Computed values

BaSrH3Br (C2/m) by WC => atomic volume 19.0 Å³/atom
Hf2RhAu (P4/mmm) by r²SCAN => average DOS within approximately ±0.2 eV of the Fermi level 0.787 states/eV per atom, avg. Fermi velocity vF 4.816 10⁵ m/s
Ca4Ga6O13 (I-43m), fixed Ca4Al6O13 cell by r²SCAN (remark: without LO-TO splitting) => top zone-centre optical mode 790 cm⁻¹
PtNi3O6 (R3), +2% (0001) biaxial strain by LDA+U => largest atomic spin magnetic moment 1.639 μB
TlAsF6 (R-3m) by r²SCAN => calculated Eg (direct) 5.523 eV
InSbO2 (R-3m) by r²SCAN => theoretical density 6.967 g/cm3, average nearest-neighbor distance 2.221 Å, cell parameter a 3.312 Å, c 20.21 Å, mean distance between the antimony site and the 2 closest atoms 2.276 Å
Fe3Al2Si (P4/mmm) by SevenNet-0 (machine-learned potential) => atomic volume 11.5 Å³/atom
MgPbSSe (P4/mmm) by HSE06 => Voigt–Reuss–Hill shear modulus 35.78 GPa, Young's modulus E in the Hill approximation 89.25 GPa, elastic tensor component C11 100.9 GPa, elastic tensor component C12 50.30 GPa, elastic tensor component C13 20.98 GPa, elastic tensor component C33 143.6 GPa
AlBN2 (R3m), +0.75% uniaxial strain along [0001] by GGA-PBEsol => atomic volume 8.2 Å³/atom
MnCoNi3 (Cm) by GGA-PBEsol => theoretical density 8.966 g/cm3, average nearest-neighbor distance 2.438 Å, cell parameter a 7.799 Å, lattice constant b 3.510 Å, c 5.517 Å, lattice parameter β (conventional cell) 134.7 degrees
ordered LuSi0.25Ge0.75S (I-42m) by GGA-PBEsol => formation energy from the elements -1.35 eV/atom
LaGaOSe2 (Pbcm) by BEEF-vdW => atomic volume 21.1 Å³/atom
Sc4Te3SeS3 (C2) by PET-OMAD-S+D3(BJ) (machine-learned potential) => softest optical mode frequency at q = 0 (negative if unstable) -32.48 cm⁻¹
stannite Cu2CdSiTe4, +3% (110) biaxial strain by HSE06 => calculated band gap 0.98 eV
ordered Ba0.5Sr0.25Ca0.25 (Cmm2) by r2SCAN+SOC => softest optical mode frequency at q = 0 (negative if unstable) 28.00 cm⁻¹
MgAgAl (Imma) by r2SCAN+rVV10 => atomic volume 17.9 Å³/atom
RuIr2Cu (P4/mmm) by r²SCAN => cell parameter a 2.706 Å, c 7.334 Å, theoretical density 16.98 g/cm3, average nearest-neighbor distance 2.647 Å
α-SnS (Pnma), +3% biaxial strain in the (001) plane by LDA => elastic strain energy 7.127 meV atom⁻¹, average of the two in-plane principal stresses (tension taken as positive) 1.587 GPa
LuPdCuSn (F-43m) by PET-MAD-S 1.6 (machine-learned potential) => Voigt–Reuss–Hill shear modulus 35.69 GPa, Young's modulus E in the Hill approximation 96.30 GPa, elastic tensor component C11 133.6 GPa, elastic tensor component C12 92.57 GPa, elastic tensor component C44 51.73 GPa, Hill-averaged Poisson ratio 0.349
ordered AgAl0.5Ga0.5S0.5Se1.5 (P1) by rev-vdW-DF2 => calculated band gap 0.92 eV
SrAu2GeS2Se2 (C2) by r²SCAN (remark: doubtful: it relaxed to a cell whose proportions differ from the given one's by over 8%) => atomic volume 26.5 Å³/atom
Sc2Ge (P4/nmm), fixed Ti2Ge cell by r²SCAN => ρ(300 K) 44.2 μΩ cm
Ba2NiAgAs2 (P-6m2) by sX-LDA => calculated band gap 0.00 eV
NaLa2TaO6 (P2_1/c) by HSE06 => calculated Eg (direct) 5.848 eV